## Ca2Pd4Bi3 in Cmce
r2SCAN results
optical reflectivity R at 450 nm: 46 %
optical reflectivity R at 550 nm: 48 %
optical reflectivity R at 633 nm: 56 %
optical reflectivity R at 650 nm: 57 %

## AsOBr in C2
r²SCAN+rVV10 results
elastic stiffness C11: 26.9 GPa
elastic stiffness C12: 4.2 GPa
elastic stiffness C13: 9.8 GPa
elastic stiffness C22: 44.2 GPa
elastic stiffness C23: 3.8 GPa
elastic stiffness C33: 32.0 GPa

## Co8N in Fm-3m
r2SCAN results
interband imaginary permittivity ε″ at 0.5 eV: 119
interband imaginary permittivity ε″ at 0.75 eV: 81
interband imaginary permittivity ε″ at 1 eV: 54
interband imaginary permittivity ε″ at 1.25 eV: 33
interband imaginary permittivity ε″ at 1.5 eV: 27
interband imaginary permittivity ε″ at 2 eV: 24

## SrTe2F11 in Ibam
r2SCAN results
ΔEf: -2.6 eV per atom

## Ti5WC6 in No. 12
r2SCAN results
nearest-neighbour W–C distance: 2.15 Å
nearest-neighbour Ti–C distance: 2.16 Å

## K2PdAs2 in Cmcm
r²SCAN+rVV10 results
As 4p electron count per atom (filled states): 3.9
VBM-referenced center of mass of the occupied As 4p partial DOS: -2.60 eV

## ThU8O18 in P-1
r²SCAN+U results
ΔEf: -3.8 eV per atom

## AgGa6 in P4/mmm
r2SCAN results
elastic stiffness C11: 104 GPa
elastic stiffness C12: 42.8 GPa
elastic stiffness C13: 47.9 GPa
elastic stiffness C33: 97.8 GPa
elastic stiffness C44: 8.5 GPa
elastic stiffness C66: 12.6 GPa

## NaBa4B10O18ClF2 in No. 14
r2SCAN results
Cl 3p electron count per atom (filled states): 5.8
VBM-referenced center of mass of the occupied Cl 3p partial DOS: -0.57 eV
F 2p electron count per atom (filled states): 5.8
VBM-referenced center of mass of the occupied F 2p partial DOS: -2.24 eV

## Ac2PH2Cl in No. 164
r²SCAN shifted to the HSE06 gap results
refractive index at 589 nm (E ⊥ c): 2.83
refractive index along the c axis at 589 nm: 2.72

## Sr3Au3Ga in C2/m
r2SCAN results
plasma energy ħω_p: 2.97 eV
√⟨v_F²⟩: 3.94 ×10⁵ m/s
ρ0 × λ: 24.4 ×10⁻¹⁶ Ω m²
smallest intraband plasma frequency: 2.04 eV
maximum Drude plasma frequency: 3.50 eV
ρ × λ (best axis): 17.5 ×10⁻¹⁶ Ω m²

## TiV2Re3 in No. 123
r2SCAN results
optical reflectivity R at 450 nm: 53 %
optical reflectivity R at 550 nm: 54 %
optical reflectivity R at 633 nm: 54 %
optical reflectivity R at 650 nm: 55 %